Q: What does DFT (r2SCAN) give for Zn2SiTe4 [Pnma, no. 62]?
A: The magnetic moment per atom is 0.00 μ_B/atom.

Task: estimate the DFT (r2SCAN) result for cubic Laves phase yttrium dialuminide.
Answer: magnetic moment per atom 0.00 μ_B/atom

Q: What does r2SCAN+rVV10 give for K2Se5 [P212121]?
A: The magnetic moment per atom is 0.00 μ_B/atom.

Q: What does DFT (r2SCAN) give for Li6Au [Cmcm, no. 63]?
A: The magnetic moment per atom is 0.00 μ_B/atom.

Task: estimate the HSE06+D3 result for indium(II) selenide (InSe) [I4/mmm, no. 139].
Answer: magnetic moment per atom 0.00 μ_B/atom

Q: What does r2SCAN+U give for BiMnO(AsO4) [P-1, no. 2]?
A: The magnetic moment per atom is 0.00 μ_B/atom.

Task: estimate the PBE0 result for Ca3Zr2O7 [Cmcm, no. 63].
Answer: magnetic moment per atom 0.00 μ_B/atom

Q: What does DFT (r2SCAN) give for ordered Ge0.25Si0.75O2 [Immm, no. 71]?
A: The magnetic moment per atom is 0.00 μ_B/atom.